Simulation summary

Ir (Fm-3m), Cl trapped at a vacancy
functional: r2SCAN+rVV10 on rescaled r2SCAN geometries
remark: not checked against measurements; the small cell strains the interstitial, raising its energy
log₁₀ cv for 50% Cl trapping at 100 °C (cv in vacancies per host atom): -79.5
log₁₀ cv for 50% Cl trapping at 400 °C (cv in vacancies per host atom): -44.8
log₁₀ cv for 50% Cl trapping at 800 °C (cv in vacancies per host atom): -28.7